Computed values

With rev-vdW-DF2, we obtain for MgZn5STe5 in P3m1 a conduction-band effective mass of 0.14 mₑ.